Calculated properties

## Bi3 cluster on freestanding monolayer MoS2 with one in 16 top S atoms missing, unreacted with the surface
r²SCAN+rVV10 results
remark: this method missed its lab check; the flat form isn't level
energy of the heaped or upright form relative to the flat-lying form: -0.28 eV

## In_5/m-HfO2(-111) with 2.3 terminal OH/nm² and 2.3 bridging OH/nm², unreacted with the surface
rev-vdW-DF2 results
remark: the same calculation in r2SCAN+rVV10 missed its lab check; the flat form isn't level
energy of the heaped or upright form relative to the flat-lying form: -0.21 eV

## supported Mg_4 cluster on bare MgO(100), unreacted with the surface
HSE06+D3(BJ)//r²SCAN+rVV10 results
remark: the same calculation in r2SCAN+rVV10 missed its lab check; a larger cell may hold a lower, longer shape
energy of the heaped or upright form relative to the flat-lying form: -0.07 eV